Calculated properties

AgAu₅Zn₆ (Immm, no. 71) by DFT-r2SCAN => bulk modulus 128 GPa
MgP₂ (Pna2₁, no. 33) by DFT-r2SCAN => bulk modulus 59 GPa
Ca₃Ni₂O₆ (I4/mmm, no. 139) by r2SCAN+U => bulk modulus 131 GPa
Ag₃La₂Sr (P4/mmm, no. 123) by DFT-r2SCAN => bulk modulus 44 GPa
Ca2Zn7In (P-4m2) by DFT-r2SCAN => bulk modulus 60 GPa
Sb₃Tb₄ (I4̄3d, no. 220) by r2SCAN+rVV10 => bulk modulus 74 GPa
CTa₂Zn (P6₃/mmc, no. 194) by DFT-r2SCAN => bulk modulus 197 GPa
La3PdAg2 (Cmmm) by DFT-r2SCAN => bulk modulus 60 GPa